Simulation summary

Formula, Case, Functional, Result
reactant complex of the gas-phase protolysis Mo(N(CH3)2)4 + CH3CH(CH3)OH → Mo(CH3CH(CH3)O)(N(CH3)2)3 + HN(CH3)2, singlet state, ωB97X-D3(BJ), H–N distance (bond formed in the reaction) 1.92 Å; Mayer bond order of the H–N bond formed in the reaction 0.05
addition reaction W((CH3)3CN)2(N(CH3)2)2 + N2H4 → W((CH3)3CNH)((CH3)3CN)(N(CH3)2)2(NH2NH) in the gas phase, -, ωB97X-D3(BJ), "r_H–N (broken bond, product geometry) 4.07 Å; Mayer bond order of the broken H-N bond in the product 0.00; W-N distance in the product (new bond) 2.03 Å; W–N Mayer bond order in the product (new bond) 1.06; H-N distance in the product (new bond) 1.01 Å; H–N Mayer bond order in the product (new bond) 0.93"
transition state of the gas-phase protolysis Sb(N(CH3)2)3 + CH3OH → Sb(N(CH3)2)2(CH3O) + HN(CH3)2, on the S = 0 spin surface, ωB97X-D3(BJ), length of the forming H–N bond 1.21 Å; MBO(H···N) for the bond being formed 0.55
product complex of the gas-phase protolysis Cu(iPr-amd) + H2O2 → Cu(OOH) + HiPr-amd, "singlet; HiPr-amd: N,N'-diisopropylacetamidine, iPr-amd: N,N'-diisopropylacetamidinate", ωB97X-D3(BJ), H–N distance (bond formed in the reaction) 1.01 Å; Mayer bond order of the H–N bond formed in the reaction 0.98